{"compound": "ordered Hf0.5Zr0.5O2", "space_group": "Pc", "system": "carbon–silicon defect pair (C_O–Si_Hf), ordered alloy, ground-state structure in each charge state", "method": "r2SCAN", "remark": "its two charges lie on unlike sites or axes; not checked against measurements", "ε(+2/+1) − Ev [eV]": 2.49, "pressure coefficient of the (+2/+1) charge transition level with respect to the valence band edge [meV/GPa]": 39, "pressure coefficient of EC − ε(+2/+1) [meV/GPa]": -26}
{"compound": "molybdenite (MoS2)", "space_group": "P63/mmc", "system": "cobalt on the molybdenum site (Co_Mo)", "method": "HSE06", "remark": "less sure for a partly filled d or f shell; this method missed its lab check", "ε(0/-1) − Ev [eV]": 0.38, "Ec − ε(0/-1) [eV]": 1.07, "ε(-1/-2) − Ev [eV]": 1.00, "Ec − ε(-1/-2) [eV]": 0.45}
{"compound": "cristobalite-like GeSe2", "space_group": "I-42d", "system": "W on Ge's site", "method": "r2SCAN+rVV10 with HSE06 band edges", "remark": "spin-orbit coupling matters here, and is left out; less sure for a partly filled d or f shell", "ε(+1/0) − Ev [eV]": 1.00, "Ec − ε(+1/0) [eV]": 1.38, "ε(0/-2) − Ev [eV]": 1.74, "Ec − ε(0/-2) [eV]": 0.64}
{"compound": "ZrO2", "space_group": "P42/nmc", "system": "beryllium on the zirconium site (Be_Zr)", "method": "r2SCAN with HSE06 band edges", "remark": "the host's gap may be too narrow; the carriers probably lie mostly on the host's atoms", "ε(+4/+3) − Ev [eV]": 1.03, "Ec − ε(+4/+3) [eV]": 4.67}
{"compound": "an extra Ni atom in hydrogenated amorphous silicon nitride (SiN:H) with 20% H", "system": "mean over cells' lowest sites", "method": "r2SCAN", "remark": "not checked against measurements; the glass is a bond-switching model; the guest binds to a flaw of the glass in some cells", "ε(+2/+1) − Ev [eV]": 0.75, "ε(0/-1) − Ev [eV]": 2.67}
{"compound": "substitutional N at the O site in a-InGaZnO with In:Ga:Zn = 2:2:1", "system": "avg. of 3 sites, 2 In + 1 Ga around the substituted O position", "method": "HSE06", "remark": "a learned potential made the glass; not checked against measurements, and a related check on crystals missed", "ε(+1/-1) − Ev [eV]": 1.81}
{"compound": "CdI2-type HfS2", "system": "interstitial arsenic atom (As_i)", "method": "r2SCAN+rVV10 with HSE06 band edges", "remark": "a lower state may be missing; the guest may have taken a host atom's site; not converged with the cell's size; a charge may not be stable", "ε(+3/+1) − Ev [eV]": 1.44, "Ec − ε(+3/+1) [eV]": 0.42}
{"compound": "beta-Si3N4", "space_group": "P63/m", "system": "nitrogen–silicon divacancy (V_N–V_Si), 3-fold Si-coordinated N site, mean distance 1.74 Å, total magnetic moment 0 μB for q = -1 and 1 μB for q = -2, metastable configuration for q = -2", "method": "HSE06", "remark": "one charge is never the lowest (negative U)", "ε(-1/-2) − Ev [eV]": 2.70, "Ec − ε(-1/-2) [eV]": 3.06}